potassium tritelluride (K2Te3) (space group Pnma), temperature: 600, bands: hse06, carriers: electrons, doping: 19 | strained cells' levels (r²SCAN, without spin-orbit coupling) | electron deformation potential: 1.5 eV
ordered Mg0.5Cd0.5S (space group I-42d) | HSEsol | net magnetic moment μ: 0.00 μB/atom
LaZn4 (space group Cmcm) | linear response in r²SCAN | EPC constant λ (r2SCAN, SOC-corrected where applicable): 0.53
(0 0 1)-oriented ordered Hf0.125Zr0.875 surface (space group Immm) | r2SCAN | workfunction: 3.85 eV
breithauptite (nickel antimonide) | the RPA on formation and cohesion (on r²SCAN's orbitals) | random-phase-approximation (RPA) formation energy: -0.29 eV atom⁻¹ | RPA atomization energy per atom: 3.79 eV atom⁻¹ [experimental value: formation enthalpy -66.2 kJ/mol (γ)]
CaLa2Bi2 (space group I4/mmm) | r2SCAN | spectral width of the hyperbolic region: 0.00 eV | metric chroma (C*): 6 | CIELAB lightness: 68 | CIELAB a*: -4 | b*: -5 | lowest plasma energy ħω_p over all polarisations: 0.74 eV
Mn5GeSi2 (space group Amm2), (100) surface | r2SCAN | E_surf: 1.52 J m-2
ditantalum silicide (Ta2Si) (space group Pnma) | r²SCAN+rVV10 | plasma frequency anisotropy ωp,mid/ωp,max along the principal axes: 0.96 | α_sol (flat surface): 43 % | luminous transmittance in daylight (10 nm film): 20 % | −Re(ε)/Im(ε) at a wavelength of 1550 nm: 0.00 | reflectance at 1550 nm: 64 % | variation of reflectance R with polarisation at 1550 nm: 10 points
CaAu6Bi2 (space group P3m1) | r²SCAN+rVV10 | spectral width of the hyperbolic region: 0.00 eV | metric chroma (C*): 2 | CIELAB lightness: 81 | CIELAB a*: -2 | b*: 1 | lowest plasma energy ħω_p over all polarisations: 1.79 eV
Ti4N5 (space group I4/m) | r2SCAN | ρph(300 K) along the best-conducting direction (r2SCAN, SOC-corrected where applicable): 63.34 micro-ohm cm
(0 0 1)-oriented CaIn2Bi surface (space group P4/nmm) | r²SCAN+rVV10 | workfunction: 3.93 eV
calcium sulfate (CaSO4) (space group P6_222) | DD-r²SCANH | computed Eg: 10.41 eV
Rb3TeSe2 (space group P-62m) | r²SCAN+rVV10 | lightest principal electron mass: 0.08 m_0 | energy separation to the next conduction band at the CBM: 0.16 eV | minimum CB to CB+1 separation ΔE_min around the CBM: 0.10 eV | energy separation between the CBM and the opposite-spin conduction band edge: 0.00 eV | effective hole mass mh* along the direction of smallest mass: 0.63 m_0 | highest hole effective mass in any crystal direction: 16.15 m_0
CaLaMgSbO6 (space group P2_1) | r2SCAN | formation enthalpy: -2.87 eV atom⁻¹
CuV5O12 (space group C2/m) | r²SCAN+U | calculated density: 4.37 g cm⁻³ | formation energy ΔEcp relative to the most competing phases: 35 meV per atom
PbNb8O14 (space group Pbam) | HSE06 | computed Eg: 0.85 eV
ordered Ge0.5Si0.5S2 (space group I-4) | r²SCAN+rVV10 | B0: 30 GPa
cubic lanthanum oxide | an optimally tuned hybrid (PBE-based, with a spin-orbit correction) | computed difference between the minimum direct gap and the fundamental gap with the optimally tuned hybrid functional: 0.12 eV
Sc8C2N3 (space group C2/m) | PBEsol | shear modulus: 67 GPa | E: 171 GPa
Mg2CdTe3 (space group I-4m2) | r²SCAN+rVV10 | net magnetic moment μ: 0.00 μB/atom
Ga4GeSb2Se (space group I-42m) | Boltzmann equation in r²SCAN+rVV10 | ratio of coherence conductivity κc to total lattice thermal conductivity κL at room temperature (BTE with the r2SCAN functional): 1.16 % | ratio of κL in the most conductive direction to that in the least conductive at room temperature (Boltzmann transport, r²SCAN): 1.09 | lattice thermal conductivity along the least conductive direction at room temperature (BTE, r2SCAN): 9.31 W/mK | mean relative spectral width of the phonon modes at room temperature from Boltzmann transport theory at the r²SCAN level: 0.85 % | average κL at room temperature (BTE, r2SCAN): 9.89 W/mK | average lattice thermal conductivity at room temperature for a grain size of 20 nm (r2SCAN+rVV10): 2.54 W/mK
Ti3AlC (space group Pm-3m) | r2SCAN | spectral width of the hyperbolic region: 0.00 eV | metric chroma (C*): 5 | CIELAB lightness: 78.8 | CIELAB a*: -5 | b*: -2 | lowest plasma energy ħω_p over all polarisations: 3.13 eV
Ga3Te (space group R-3m) | r²SCAN+rVV10 | mean atomic volume: 22.0 Å³ per atom
rubidium tellurite (Rb2TeO3) (space group P-3) | r2SCAN | net magnetic moment μ: 0.00 μB/atom